First-principles data

TiNbSbO6 (P-1); HSE06; calculated lowest direct bandgap 3.45 eV; calculated Eg (with SOC) 3.44 eV; D_calc 5.39 g/cm^3; energy relative to competing phases 16 meV atom⁻¹
As1 In3 O7 (Cmcm); r2SCAN+rVV10; D_calc 7.12 g/cm^3; energy relative to competing phases 17 meV atom⁻¹; cohesive energy (E_coh) 4.55 eV atom⁻¹
Sr1 Te5 Zn4 (P3m1); G0W0@r2SCAN (with r2SCAN's spin-orbit coupling added); calculated direct QP gap (G₀W₀+SOC) 1.74 eV; calculated direct QP gap minus fundamental QP gap (G_0W_0, SOC included) 0.00 eV
Zr4Pt2C (Fd-3m), (331) surface; r²SCAN; surface energy per unit area 2.17 J m⁻²